Calculated properties

InZn2La4 (space group R-3m, no. 166); r²SCAN; DOS(EF): 0.86 per eV per atom
VCo4Ge2 (space group R-3m); r²SCAN; DOS(EF): 0.50 per eV per atom
Ga6Au12Ba (space group R-3m, no. 166); r²SCAN; DOS(EF): 0.30 per eV per atom
ordered Sr0.875Ca0.125 (space group Fm-3m, no. 225); r²SCAN; DOS(EF): 0.72 per eV per atom